Calculated properties

When Sn on Ti's site in amorphous Ti38B25N37 (mean over sites) is calculated with r2SCAN (remark: not checked against measurements; a learned potential made the glass; some hops don't start from their lowest state; some hops differ from the host atom's; sites were chosen for an easy hop of the host's atom), the attractive interaction energy with a neighbouring Ti vacancy (negative if repulsive) is 0.29 eV and the activation energy of the vacancy hop relative to that of Ti itself (difference in barriers minus vacancy binding) is -1.25 eV.